First-principles data

## atomic C(ads) layer on ZrSi₂(021) (Si-term., c < a < b), 0.92 nm² cell
rev-vdW-DF2 results
remark: the surface itself rearranges
Φ(θ = 8.7 nm⁻²): 4.53 eV
Bader net charge per adsorbed species (mean) at 8.7/nm²: -2.32 e
Φ(θ = 10.9 nm⁻²): 4.41 eV
Bader net charge per adsorbed species (mean) at 10.9/nm²: -2.34 e
Φ(θ = 12.0 nm⁻²): 4.78 eV
Bader net charge per adsorbed species (mean) at 12.0/nm²: -2.29 e

## Ru(101̄1) slab with a SiH adsorbate layer, 0.93 nm² cell
rev-vdW-DF2 results
Φ(θ = 8.6 nm⁻²): 4.75 eV
Bader net charge per adsorbed species (mean) at 8.6/nm²: 0.44 e
Φ(θ = 9.7 nm⁻²): 4.55 eV
Bader net charge per adsorbed species (mean) at 9.7/nm²: 0.47 e
Φ(θ = 11.9 nm⁻²): 4.26 eV
Bader net charge per adsorbed species (mean) at 11.9/nm²: 0.49 e

## N,N'-dimethylacetamidinate on CoAl(110) with mixed Al–Co termination, 1.6 nm² cell, Me-amd: N,N'-dimethylacetamidinate
rev-vdW-DF2 results
Φ(θ = 0.6 nm⁻²): 4.21 eV
Bader net charge per adsorbed species (mean) at 0.6/nm²: -0.46 e
Φ(θ = 1.9 nm⁻²): 3.31 eV
Bader net charge per adsorbed species (mean) at 1.9/nm²: -0.53 e
Φ(θ = 2.5 nm⁻²): 2.99 eV
Bader net charge per adsorbed species (mean) at 2.5/nm²: -0.56 e

## Rh on Nb(110) in pseudomorphic registry, 3 monolayers
r²SCAN+rVV10 results
WF: 4.65 eV
minimum interatomic distance between the first monolayer and substrate Nb: 2.61 angstrom
average Bader charge of the first-layer atoms: -0.49 e
abs(m_s) per atom in the topmost layer, Hirshfeld partitioning: 1.39 μB
d-band center of the topmost atomic layer (E_F = 0): -1.72 eV

## C₂H₅(ads) on RhAl(110), mixed Al–Rh termination, 1.01 nm² cell
rev-vdW-DF2 results
Φ(θ = 4.9 nm⁻²): 4.35 eV
Bader net charge per adsorbed species (mean) at 4.9/nm²: -0.21 e
Φ(θ = 5.9 nm⁻²): 4.23 eV
Bader net charge per adsorbed species (mean) at 5.9/nm²: -0.24 e
Φ(θ = 6.9 nm⁻²): 4.33 eV
Bader net charge per adsorbed species (mean) at 6.9/nm²: -0.40 e

## an adlayer of Me-amd on Co/Si-terminated CoSi(100), 1.17 nm² cell, Me-amd: N,N'-dimethylacetamidinate
rev-vdW-DF2 results
Φ(θ = 3.4 nm⁻²): 2.47 eV
Bader net charge per adsorbed species (mean) at 3.4/nm²: -0.73 e

## molybdenum (space group Im3̄m), unsupported 1.34-nm-thick nanosheet with (110) faces, made, 6 atomic layers
DFT-r2SCAN results
remark: this method missed its lab check on elements' work functions
work function Φ: 4.58 eV

## atomic P adlayer on Al/Ni-terminated NiAl(110), 0.94 nm² cell
rev-vdW-DF2 results
Φ(θ = 14.9 nm⁻²): 5.04 eV
Bader net charge per adsorbed species (mean) at 14.9/nm²: -0.29 e
Φ(θ = 17.0 nm⁻²): 5.08 eV
Bader net charge per adsorbed species (mean) at 17.0/nm²: -0.26 e

## Cu (space group Fm-3m), free-standing 1.14 nm thick (110) film, 9 atomic layers
DFT-r2SCAN results
remark: this method missed its lab check on elements' work functions
work function Φ: 4.29 eV

## W(110) slab with a (CH₃)₃CN adsorbate layer, 1.14 nm² cell
rev-vdW-DF2 results
Φ(θ = 0.9 nm⁻²): 4.43 eV
Bader net charge per adsorbed species (mean) at 0.9/nm²: -0.96 e
Φ(θ = 1.8 nm⁻²): 4.05 eV
Bader net charge per adsorbed species (mean) at 1.8/nm²: -0.98 e
Φ(θ = 2.6 nm⁻²): 3.75 eV
Bader net charge per adsorbed species (mean) at 2.6/nm²: -0.99 e

## an adlayer of CH3C on Ir(111), 1.03 nm² cell
rev-vdW-DF2 results
Φ(θ = 1.0 nm⁻²): 5.28 eV
Bader net charge per adsorbed species (mean) at 1.0/nm²: -0.21 e
Φ(θ = 2.9 nm⁻²): 4.56 eV
Bader net charge per adsorbed species (mean) at 2.9/nm²: -0.23 e
Φ(θ = 3.9 nm⁻²): 4.30 eV
Bader net charge per adsorbed species (mean) at 3.9/nm²: -0.25 e

## PF₃ adsorbed on Ru/Si-terminated CsCl-type RuSi(110), 0.97 nm² cell
rev-vdW-DF2 results
Φ(θ = 1.0 nm⁻²): 5.25 eV
Bader net charge per adsorbed species (mean) at 1.0/nm²: -0.03 e
Φ(θ = 2.1 nm⁻²): 5.31 eV
Bader net charge per adsorbed species (mean) at 2.1/nm²: -0.02 e
Φ(θ = 3.1 nm⁻²): 5.30 eV
Bader net charge per adsorbed species (mean) at 3.1/nm²: -0.01 e